Q: What does r2SCAN give for SrY11Zn2S10 [P21/m]?
A: The density is 4.71 g/cm³, the energy above competing phases is 30 meV/atom, the cohesive energy is 5.27 eV/atom and the states at Fermi level is 0.29 per eV per atom.